{"compound": "amorphous InGaZnO4 of low density (5.24 g/cm³)", "system": "Ga atom (bonded to 4 O at 1.81 to 1.90 Å), defect-free, quenched sample 6", "method": "r2SCAN", "remark": "such values missed their lab check; a learned potential made the glass", "⁷¹Ga NMR quadrupolar coupling parameter C_Q [MHz]": -15.4, "electric-field-gradient (EFG) asymmetry η": 0.16}